CuK2Cl5 in I4mm, (211) slab / r²SCAN+rVV10 (remark: may be polar) / surface energy: 0.32 J/m²
Tl3TaO4 in Imm2, (110) surface / DFT (r2SCAN) / surface energy: 0.27 J/m²
Mg2Na2O3 in P21/c, (11-3) slab / DFT (r2SCAN) / surface energy: 0.96 J/m²
PbIn2Se in I-42d, (112) slab / r²SCAN+rVV10 / surface energy: 0.46 J/m²
CdErCsTe3 in Cmcm, (010) slab / DFT (r2SCAN) / surface energy: 0.19 J/m²
Fe13Mn3 in Amm2, (001) slab / DFT (r2SCAN) / surface energy: 2.15 J/m²
Cu2Al2SeS3 in C2, (101) surface / DFT (r2SCAN) / surface energy: 0.64 J/m²
SnCdAg2SeS3 in Cm, (111) slab / r²SCAN+rVV10 / surface energy: 0.53 J/m²
AuIn3O6 in C2/m, (111) surface / DFT (r2SCAN) / surface energy: 0.84 J/m²
ZnHg2Se3 in Imm2, (100) slab / r²SCAN+rVV10 / surface energy: 0.36 J/m²
Bi2SnLa4 in I-42d, (312) slab / r²SCAN+rVV10 / surface energy: 0.97 J/m²
ScPd in Pm-3m, (110) surface / DFT (r2SCAN) / surface energy: 1.28 J/m²
V2SrO5 in Pmmn, (101) slab / DFT (r2SCAN) / surface energy: 0.83 J/m²
InCdAgSe3 in Cm, (51-2) slab / r²SCAN+rVV10 / surface energy: 0.46 J/m²
HfZr7 in P-6m2, (11-21) surface / DFT (r2SCAN) / surface energy: 1.90 J/m²
TmTe5 in Cmcm, (010) slab / r²SCAN+rVV10 / surface energy: 0.14 J/m²
SnPd2Se3 in P-3m1, (01-12) slab / DFT (r2SCAN) / surface energy: 0.39 J/m²
Ni12Mn3Ta in Im-3m, (111) slab / DFT (r2SCAN) / surface energy: 2.30 J/m²
Ga9Cu2Y3 in Immm, (123) slab / DFT (r2SCAN) / surface energy: 1.06 J/m²
SrPdPtAs2 in P21/c, (101) surface / r²SCAN+rVV10 / surface energy: 0.92 J/m²
KNdCdTe3 in Cmcm, (041) surface / DFT (r2SCAN) (remark: perhaps lowered by a distortion) / surface energy: 0.26 J/m²
Mn2CrO4 in C2/c, (001) surface / DFT (r2SCAN) / surface energy: 1.16 J/m²
DyZn5 in P6/mmm, (20-21) surface / DFT (r2SCAN) / surface energy: 1.30 J/m²
AuPd4B in C2/m, (10-1) slab / DFT (r2SCAN) / surface energy: 1.41 J/m²
Rh3Cr in Pm-3m, (110) slab / DFT (r2SCAN) / surface energy: 2.50 J/m²
AlInTe3 in Cc, (20-1) slab / DFT (r2SCAN) / surface energy: 0.37 J/m²
In2Se5 in C2/m, (001) slab / r²SCAN+rVV10 (remark: perhaps lowered by a distortion) / surface energy: 0.19 J/m²
DyFeO3 in Pm-3m, (210) surface / r²SCAN+U (remark: perhaps lowered by a distortion) / surface energy: 0.36 J/m²
ZnMg3O4 in Pmn21, (120) slab / DFT (r2SCAN) / surface energy: 1.42 J/m²
Ta3TiN4 in Pm-3m, (110) slab / DFT (r2SCAN) (remark: perhaps lowered by a distortion) / surface energy: 1.83 J/m²
GaTaO4 (gallium tantalate) in Pnc2, (112) slab / DFT (r2SCAN) / surface energy: 1.36 J/m²
V2NiSe4 in C2/m, (20-1) slab / r²SCAN+rVV10 / surface energy: 0.57 J/m²